First-principles data

SbTaSe4, sheet / DFT (PBEsol) / density of states N(E) averaged over approximately EF ± 0.2 eV: 0.178 states/eV per atom
VMoN2 in P63/mmc, +0.8% biaxial strain in the (0001) plane / DFT (PBEsol) / density of states N(E) averaged over approximately EF ± 0.2 eV: 0.320 states/eV per atom
MnP-type tungsten monophosphide in Pnma, ε_biax = +2.25% in the (001) plane / DFT (PBE) / density of states N(E) averaged over approximately EF ± 0.2 eV: 0.455 states/eV per atom / elastic strain energy: 13.06 meV/atom / mean in-plane stress (negative in compression): 6.138 GPa
Cu3Zn2 in R-3m / DFT (PBE) (remark: doubtful) / density of states N(E) averaged over approximately EF ± 0.2 eV: 0.344 states/eV per atom
In2Au2O3Te3 in C2 / RPBE / density of states N(E) averaged over approximately EF ± 0.2 eV: 0.180 states/eV per atom
BaSrIrO4 in I4mm, biaxially strained by -3% in the (001) plane, cell otherwise fixed / DFT (PBEsol) / density of states N(E) averaged over approximately EF ± 0.2 eV: 0.486 states/eV per atom / elastic strain energy: 34.37 meV/atom / mean in-plane stress (negative in compression): -13.69 GPa
Sn2SbAuTe5 in P3m1, lattice fixed to that of Ge2SbAuTe5 / DFT (PBEsol) / density of states N(E) averaged over approximately EF ± 0.2 eV: 0.450 states/eV per atom
CoFe in Cmmm, uniaxial [001] strain of -1% / vdW-DF / density of states N(E) averaged over approximately EF ± 0.2 eV: 0.856 states/eV per atom / ⟨vF⟩: 3.586 10⁵ m/s / spin polarization around the Fermi energy: -67.01 % / largest atomic spin magnetic moment: 2.568 Bohr magnetons [experiment: unstrained Fe0.5Co0.5 (B2, Pm-3m): ordered moment = 3 μB (for Fe, ordered alloy, approximate value, polarised neutron diffraction)]
4H-Ag in P63/mmc, started as P63/mmc / DFT (PBEsol) / density of states N(E) averaged over approximately EF ± 0.2 eV: 0.273 states/eV per atom / relative total energy (R-3m phase taken as zero): -1.59 meV/atom
HfTa2C2Si in P-3m1 / DFT (PBE) / density of states N(E) averaged over approximately EF ± 0.2 eV: 0.576 states/eV per atom
ScGaAl2Sb4 in P4/mmm / rSCAN / density of states N(E) averaged over approximately EF ± 0.2 eV: 0.459 states/eV per atom
FePtPdNi in P2/m, uniaxial strain ∥ [100]: +4.5%, transverse dimensions constant / r2SCAN+rVV10 / density of states N(E) averaged over approximately EF ± 0.2 eV: 0.765 states/eV per atom / ⟨vF⟩: 3.661 10⁵ m/s / spin polarization around the Fermi energy: -58.94 % / largest atomic spin magnetic moment: 3.334 Bohr magnetons